DFT results

| crystal | symmetry | theory | vt (polycrystal) [km/s] | elastic Debye temperature θD [K] |
|---|---|---|---|---|
| CsAgO2 | Pmmm, No. 47 | PBEsol | 1.914 | 238.5 |
| RhPtCuAl | Pmmm, No. 47 | HSE06 | 2.617 | 368.4 |
| SnCdSeTe | P4mm, No. 99 | PBEsol | 1.668 | 185.5 |
| Hf3TaNb2Au2 | I4mm, No. 107 | PET-OMat-S (machine-learned potential) | 1.777 | 221.9 |
| HfZr2Pt3Zn3 | Amm2 | PET-OMat-S (machine-learned potential) | 2.101 | 270.1 |
| Al5P3As2 | I-4m2 | PBEsol | 3.837 | 458.2 |
| ZrPd4Pt4 | Cm | EAM (force field) | 1.564 | 210.8 |
| Mn2FeCoAs8 | C2/m, No. 12 | MACE-MPA-0 (machine-learned potential) | 3.381 | 444.0 |
| AlGa3SbAs3 | Pm | PBEsol | 2.739 | 313.8 |
| Hf3ZrPd6Ag2 | I4mm, No. 107 | SevenNet-0 (machine-learned potential) | 1.539 | 199.4 |
| InAl3As2Sb2 | Cm | PBEsol | 2.540 | 280.6 |
| NbNi2 | Immm, No. 71 | r²SCAN | 2.088 | 299.5 |
| Fr2K2BrCl3 | Pm | PBEsol | 1.362 | 134.7 |
| GeSi9 | I-4 | PBEsol | 4.781 | 577.8 |
| K4Ca2Cd2BiSb3 | Fmm2 | HISS | 1.817 | 182.9 |
| Fr4ZnAsP | R3m, No. 160 | PBEsol | 1.067 | 100.4 |
| HgZn3SeTe2S | Pm, No. 6 | PBEsol | 1.930 | 218.6 |
| HfZrV2Sn2 | Cmcm | HSE06 | 2.140 | 268.4 |
| Be2ZnCdSe4 | Pm, No. 6 | PET-OMat-S (machine-learned potential) | 2.492 | 296.9 |
| K2Ca2IBr5 | Amm2, No. 38 | PBEsol | 1.321 | 138.4 |
| RbKAgSb | Ama2, No. 40 | MACE-MPA-0 (machine-learned potential) | 1.244 | 124.7 |
| ordered Na2Se0.5S0.5 | P4/mmm, No. 123 | PET-OMAD-S (machine-learned potential) | 2.569 | 292.4 |
| InAlPAs | P2221, No. 17 | PBEsol | 2.862 | 329.2 |
| barium hexafluoroiridate(IV) | R-3m, No. 166 | PBEsol | 1.736 | 238.0 |
| B3AlP3As | Amm2, No. 38 | PBEsol | 5.011 | 682.0 |
| In2P2S2Te5Se | P1, No. 1 | PET-OMAD-S+D3(BJ) (machine-learned potential) | 1.486 | 163.6 |
| YCu3AgZn2 | Fmm2, No. 42 | PET-OMat-S (machine-learned potential) | 1.918 | 256.4 |
| ScHfNO2 | I212121, No. 24 | PBEsol | 3.591 | 520.9 |
| Ba4Zn5Bi | C2/m, No. 12 | r²SCAN | 1.469 | 155.0 |
| Cu2HgSiSe3S | Cm, No. 8 | PBEsol | 2.070 | 250.0 |
| InGaNAs | Pm | PBEsol | 2.260 | 284.0 |
| MnFe2Co3Si6 | C2/m, No. 12 | PET-OMat-S (machine-learned potential) | 3.430 | 521.0 |